DFT results

* chalcopyrite cadmium germanium diphosphide (space group I4̄2d, tetragonal), P 2p photoelectron line, reference: CoP, in space group 62: DFT (r2SCAN) binding energy relative to the valence band maximum 128.08 eV, chemical shift of the core level -1.42 eV, initial-state component of the XPS chemical shift -1.75 eV, screening correction to the initial-state core-level shift 0.33 eV
* Te₂SO₇ (space group Pmn2₁, orthorhombic), Te 3d photoelectron line, reference: NiTe2, in space group 164: DFT (r2SCAN) binding energy relative to the valence band maximum 575.50 eV, chemical shift of the core level 2.88 eV, initial-state component of the XPS chemical shift 0.78 eV, screening correction to the initial-state core-level shift 2.10 eV
* Ca2PO3N (space group Pnma), Ca 2p core level, reference: calcium, in space group 225: DFT (r2SCAN) binding energy relative to the valence band maximum 345.29 eV, chemical shift of the core level -0.91 eV, initial-state component of the XPS chemical shift -3.49 eV, screening correction to the initial-state core-level shift 2.58 eV
* WO₃ (tungstia) (space group P4̄2₁m, tetragonal), O 1s photoelectron line, reference: IrO2, in space group 136: DFT (r2SCAN) binding energy relative to the valence band maximum 528.43 eV, chemical shift of the core level -1.57 eV, initial-state component of the XPS chemical shift -2.74 eV, screening correction to the initial-state core-level shift 1.17 eV
* orthorhombic silver indium disulfide, S 2p photoelectron line, reference: 2H-TaS2, in space group 194: DFT (r2SCAN) binding energy relative to the valence band maximum 161.21 eV, chemical shift of the core level 0.40 eV, initial-state component of the XPS chemical shift -0.06 eV, screening correction to the initial-state core-level shift 0.46 eV